compound, symmetry, system, theory, result
FeCo, -, "(010)-oriented film, t_film ≈ 8 Å, surface ∥ parent {110}_cubic, outermost Fe → Mn", optB86b-vdW, net magnetic moment 2.26 μB per atom
TiSi6C7, No. 160, "B_C (site 3 of 7), 14.3% B-doped", DFT (PBEsol), lattice constant a 3.110 Å; lattice constant c 55.28 Å; mean distance from the doped site to its 4 nearest neighbours 2.070 Å; change in volume per atom 3.068 %